Rb2HfBr4I2 (space group C2/m) by AM05 → calculated min. direct gap 2.937 eV
ZnTeO4 (space group P2/c), at 8 GPa by LMBJ → calculated min. direct gap 3.268 eV
monoclinic Rb2Li2PbO4 (space group C2/m) by r²SCAN → calculated min. direct gap 2.260 eV
rhombohedral Zr2Pt2PbSi (space group R3m) by HSEsol → calculated min. direct gap 1.647 eV
orthorhombic lutetium oxyfluoride (space group Pnma) by TASK → calculated min. direct gap 7.575 eV
tetragonal ZnCd3S4 (space group I-42m) by DSH → calculated min. direct gap 2.817 eV
monoclinic C2HgN2Se2 (space group P2_1/c) by HSE06+D3 → calculated min. direct gap 3.411 eV
rhombohedral CaIn2SnO6 (space group R3), pressurized to 3 GPa by HSE → calculated min. direct gap 3.585 eV
rhombohedral In2Ga3As4Sb (space group R3m), lattice parameters set to In2Ga3P4Sb values by HSE → calculated min. direct gap 0.437 eV
tetragonal Fr2NbOF5 (space group I4mm), -3% uniaxial deformation along [100] by HSE → calculated min. direct gap 6.274 eV
MgZnSe2 (space group P-4m2) by GW (G0W0 from HSE06) → calculated min. direct gap 3.593 eV
trigonal Al6P2AsSb3 (space group P3m1) by r²SCAN → calculated min. direct gap 0.790 eV
tetragonal In4As3Sb (space group P-4m2) by r²SCAN0 → calculated min. direct gap 1.091 eV
monoclinic SrOBr (space group C2/m), pressurized to 1.5 GPa by r²SCAN+D3(BJ) → calculated min. direct gap 3.327 eV
monoclinic Pb3HgTe4 (space group C2/m) by M06 → calculated min. direct gap 1.234 eV
ScAlN2 (space group R-3m), at 8 GPa by HSE → calculated min. direct gap 3.814 eV